Calculated properties

compound & theory & remark & activation barrier from reactants adsorbed at infinite separation [eV] \\
\hline
TaF₅(a) + H(a) → TaF₄(a) + HF(a) on TaSi₂(101̄2) (Si-terminated) & r²SCAN+rVV10//rev-vdW-DF2 & the same calculation in rev-vdW-DF2 missed its lab check; the barrier may be too low, as DFT didn't follow the whole path & 1.76 \\